DFT results

formula; space group; case; functional; defect formation enthalpy ΔHf [eV]
tetragonal Pd14AuBi; P4/mmm; neutral interstitial hydrogen, 32-atom cell, μi = μi(pure element); GGA-PBEsol; -0.36